[transition-state theory on optB88-vdW//r2SCAN+rVV10] bare Ru(0001), reaction AlMe2(OiPr) → AlMe(OiPr)* + Me* (AlMe2(OiPr) = isopropoxodimethylaluminium) at a full inhibitor layer of acetylacetone (enol) (bound by Hacac → C5H7O2* + ½ H2; 2.5 per nm²), 1.57 nm² cell, gas at 10 Pa (remark: not checked against measurements; the inhibitors move aside, over an unknown barrier; with estimated vibrations): log10[k(250 °C)/s⁻¹] for the adsorbed precursor state reacting = 2.8
[r2SCAN+rVV10] α-cristobalite SiO2(101) slab bearing 4.9 NH2 per square nanometer of surface, band of the symmetric C-H stretch of CH3 bonded to N (2 modes per cell) at the reacting site after the step N-H* + Hf(NEtMe)4 → N-Hf(NEtMe)3* + HNEtMe, 1.6 nm² cell (remark: not checked against measurements; one of several forms of this termination; the product may have lower forms): integrated IR absorption intensity per cell, polarised along the surface normal = 140 km/mol
[LAK on r2SCAN geometries] a-GaZnO (Ga:Zn = 2:1), Zn atom (neighbours O at 1.90, 1.94, 1.99 and 2.03 Å; nearest metal Ga at 3.04 Å; 2.77 Å from the defect) at interstitial H (charge 0; as H on metal; nearest metals Zn at 1.7 Å, Zn at 2.8 Å, Ga at 3.2 Å, Ga at 3.3 Å and Ga at 3.4 Å) (remark: a learned potential made the glass; this form is never the stable one in HSE06): s-channel spin population in the atom's projector augmented-wave sphere = -0.003 electrons, p component of the local spin magnetization in the PAW sphere = -0.003 electrons, local d spin magnetization in the PAW sphere = 0.003 electrons
[PBEsol on r2SCAN+rVV10 geometries] freestanding (111)-oriented film of cubic ZrO2 (P-43m, 5 cation layers thick), with 2 H2O taken up on each face per 45 Å² cell (remark: not checked against measurements): energy of the parent bulk crystal relative to the bulk monoclinic (P21/c) phase = 100.1 meV per cation
[LAK ΔSCF on r2SCAN geometries] amorphous In2O3, In atom (with a share of the trapped electrons; neighbours O at 2.19, 2.21, 2.32, 2.36 and 2.38 Å; nearest metal In at 2.89 Å; 3.18 Å from the defect) at interstitial H (charge -1; as a hydroxyl; nearest metals In at 2.7 Å, In at 2.7 Å, In at 2.8 Å, In at 3.0 Å and In at 3.1 Å) (remark: not checked against measurements; a learned potential made the glass; it may ionize in a larger cell; metals trap two of the electrons, and in HSE06 such forms are almost never as stable as charge +1; without the cell's charged background, about 0.2 eV higher per unit of positive charge): In 3d binding energy relative to the average for indium in the defect-free film = -0.22 eV
[HSE06] HfSiO4 (I41/amd, tetragonal), V(O)-V(O) pair, charge +1, spin 1/2, about C2v symmetry, nucleus: O with 1 Si at 1.66 Å and 2 Hf at 2.13 to 2.28 Å, 1.66 Å from the atom with the most spin, mean of 2 alike: integrated p spin density inside the atomic PAW sphere = 0.023 electrons
[r2SCAN+rVV10] initially bare Ge(100), with buckled dimers (p(2×2)), after adsorbing 4.7 Br per nm², 1.28 nm² cell (remark: from a provisional projection): initial mean ICOHP of intact Ge–Ge backbonds, surface Ge later bonded to 1 added Br = -4.86 eV, avg. ICOHP (Ge–Ge back bonds, intact), after modification, surface Ge bound to 1 added Br = -4.91 eV
[transition-state theory on r2SCAN+rVV10 (no better than guessing on published processes)] bare Cu(100) versus amorphous SiO2 with 4.1 OH per nm², initial uptake of MoOCl4 with no inhibitor, precursor at 10 Pa (remark: this method missed its lab check on sticking probabilities; first steps on ideal surfaces, not a film's selectivity; one patch of a glass that a learned potential made; the slab has a lower form; this approach missed its lab check on selectivity; uptake on Cu(100) may be too high): log10 of the uptake selectivity for Cu(100) over SiO2 (ratio of rates) at 250 °C = 1.2, log10 of the uptake selectivity for Cu(100) over SiO2 (ratio of rates) at 400 °C = 1.8, log10 of the uptake selectivity for Cu(100) over SiO2 (ratio of rates) at 550 °C = 2.3